Computed values

| Crystal | Case | Functional | Remark | Result |
|---|---|---|---|---|
| ZnCl2(s) | framework structure, space group I-42d, 2 formula units per primitive cell | rev-vdW-DF2 | this method missed its lab check on differences between like compounds; melting and decomposition are ignored; this functional's sublimation energies depend on the pseudopotentials | decimal logarithm of the saturated vapour pressure in Pa at 25 °C -8.7; decimal logarithm of the saturated vapour pressure in Pa at 250 °C 0.8; decimal logarithm of the saturated vapour pressure in Pa at 300 °C 1.9; decimal logarithm of the saturated vapour pressure in Pa at 350 °C 2.8; sublimation point at 1 Torr 584 K |
| Al atom inserted into amorphous MgAl2O4 | q = +1, midgap Fermi level, mean over the most stable site in each supercell | DFT-r2SCAN | not checked against measurements; a learned potential made the glass | solution energy with respect to elemental bulk Al 0.82 eV; solution energy relative to a free aluminum atom -2.77 eV |
| OH-terminated amorphous HfO2 (6.7 OH nm⁻²) | MoCl5 adsorbed on a full inhibitor layer of acetic acid (bound by AcOH + OH* → C2H3O2* + H2O; 6.7 per nm²), 1.19 nm² supercell | r2SCAN+rVV10 | one patch of a glass that a learned potential made | closest approach of the molecule's Mo to any inhibitor O atom 2.09 Å; elevation of the precursor's Mo above the highest non-hydrogen atom of the undisturbed layer 1.4 Å; total Bader charge of the adsorbed molecule -0.16 e |
| gas-phase reaction HfCl3(OiPr) → HfHCl3 + Me2CO | - | ωB97M(2)//ωB97M-V | not checked against measurements; the saddle lies below the separated products | single-step barrier height in enthalpy at 298 K 191.4 kJ mol⁻¹ |
| non-crystalline In–Ga–Zn oxide with [In]:[Ga]:[Zn] = 5:1:3 | In atom (bonded to 5 O; 3.69 Å from the defect) at an O vacancy (charge +2; the missing O was bonded to 3 In and 1 Zn; nearest metals In at 2.3 Å, In at 2.3 Å, Zn at 2.6 Å, In at 2.6 Å and In at 3.7 Å) | LAK on r2SCAN geometries | such values missed their lab check, which had only other elements; a learned potential made the glass | ¹¹⁵In C_Q -309 MHz |
| (Y, Ta) co-doped monoclinic ZrO2 (P21/c) with 6.25% Y and 6.25% Ta on the cation sites | on a (001) polar-phase template at 0% epitaxial strain, in its own energetically favored orientation, one Zr28Y2Ta2O64 quasirandom configuration | DFT-PBEsol | not checked against measurements | mean static dielectric constant at fixed strain 21.0; out-of-plane static permittivity at fixed strain, long axis along the film normal and twofold axis in plane 17.2; ⟨ε_∞⟩ 5.32; lowest principal low-frequency permittivity at constant strain, electronic plus ionic 16.9; intermediate principal value of the clamped static dielectric tensor 22.6; maximum principal static dielectric constant, strain-clamped 23.5 |
| iPrOH adsorbed on Ru(0001), with a full layer of H in fcc hollows | adsorbed without dissociation, 0.99/nm² | rev-vdW-DF2 | not checked against measurements | E_slab+ads − E_slab − E_ads,free -0.36 eV |
| dissociative electron attachment to gas-phase IrO2F2 yielding F⁻ and IrO2F | - | r2SCAN-D4//ωB97X-D3(BJ) | not checked against measurements | thermochemical reaction threshold ΔE(0 K) -0.75 eV |
| hydroxylated h-La2O3(0001) with 10.0 OH nm⁻² | aniline adsorbed, 1.20 nm² supercell | transition-state theory on r2SCAN+rVV10 | not checked against measurements; includes a rearrangement of the surface; the slab has a lower form; the surface has many forms, and lower ones may exist | Arrhenius desorption activation energy of the intact molecule at 250 °C 1.03 eV; log10 of the prefactor of molecular desorption in s⁻¹ at 250 °C 17.8; log10 of the rate constant for non-dissociative desorption in s⁻¹ at 150 °C 5.6; log10 of the rate constant for non-dissociative desorption in s⁻¹ at 250 °C 7.9; log10 of the rate constant for non-dissociative desorption in s⁻¹ at 350 °C 9.5; log10 of the rate constant for non-dissociative desorption in s⁻¹ at 450 °C 10.6 |
| clean (110) facet of Mo | reaction [C2H5O]* + HfCl4 → Cl* + [C2H5O]HfCl3 at a full inhibitor layer of ethanol (bound by EtOH → C2H5O* + ½ H2; 5.9 per nm²), less one molecule per cell,, 1.54 nm² slab cell, gas phase at 10 Pa | transition-state theory on rev-vdW-DF2//r2SCAN+rVV10 | not checked against measurements; from a constrained structure, not a true saddle; its electronic state is in doubt; the reference layer relaxed to a lower form; the top may be a constrained point on the way into the layer; with estimated vibrations | Arrhenius E_a of the reaction from the adsorbed state at 250 °C 0.84 eV; log10 of the first-order rate constant for reaction of the adsorbed species, in s⁻¹, at 250 °C 4.8 |
| amorphous In-Ga-Zn oxide (In:Ga:Zn = 1:3:6) | O atom (bonded to 1 Ga and 3 Zn; 3.74 Å from the defect) at interstitial H (charge -1; as a hydroxyl; nearest metals Zn at 2.4 Å, Zn at 2.5 Å, Zn at 2.6 Å, Ga at 2.6 Å and Zn at 3.0 Å) | DFT-r2SCAN | such values missed their lab check; a learned potential made the glass; metals trap two of the electrons, and in HSE06 such forms are almost never as stable as charge +1; includes a lasting rearrangement of the glass | ¹⁷O quadrupole coupling C_Q (eQV_zz/h) 3.77 MHz; quadrupolar asymmetry parameter η_Q 0.71 |
| gas-phase dissociative ionization e⁻ + Hf(OiPr)4 → Hf(OiPr)3⁺ + OiPr + 2 e⁻ | - | ωB97M-V//ωB97X-D3(BJ) | not checked against measurements | thermochemical reaction threshold ΔE(0 K) 10.88 eV |
| initially clean wurtzite ZnO(10-10) surface after adsorption of 6.0 HF molecules per nm² | 1.34 nm² surface cell | r2SCAN+rVV10 | a rebuilt layer, which a real surface needn't reach | ⟨q_Bader⟩ before modification, surface O sites taking up 1 added H -1.24 e; mean net atomic charge (Bader) after modification, surface O with 1 added H neighbors -1.28 e; d_bb(O–Zn), mean over intact back bonds, before modification, surface O bonded to 1 added H 1.885 Å; mean d(O–Zn) of intact back bonds, post-modification, surface O with 1 added H 2.011 Å |
| gas-phase dissociative electron attachment e⁻ + Si(OMe)(OEt) → Si(OEt)⁻ + OCH3 | - | ωB97M-V//ωB97X-D3(BJ) | not checked against measurements | thermochemical reaction threshold ΔE(0 K) 4.44 eV |
| bare NiAl(110) surface | surface Al atom (bonded to 6 Ni and 2 Al, and to C and Al of the adsorbate; 0.3 Å above the adsorbate-free surface's top heavy atom) beside intact adsorbed AlMe3, coverage 1.08 × 10¹⁴ cm⁻² | PBEsol ΔSCF on r2SCAN+rVV10 geometries | its lab check passed, but had no case like this; its calibration, in a metal, may not carry over | Al 2p3/2 binding energy (referenced to the Fermi level, calibrated to one measured line) 72.73 eV |
| a-Si3N4 with 4.3 NH2/nm² and 4.3 NH/nm² | bis(ethylcyclopentadienyl)ruthenium adsorbed on a full inhibitor layer of 2,2,6,6-tetramethyl-3,5-heptanedione (enol) (bound by Hthd + NH2* → C11H19O2* + NH3; 1.7 per nm²), 1.16 nm² supercell | HSE06-D3(BJ)//r2SCAN+rVV10 | not checked against measurements; one patch of a glass that a learned potential made; the slab has a lower form | energy of molecular adsorption, with negative values meaning bound -0.80 eV |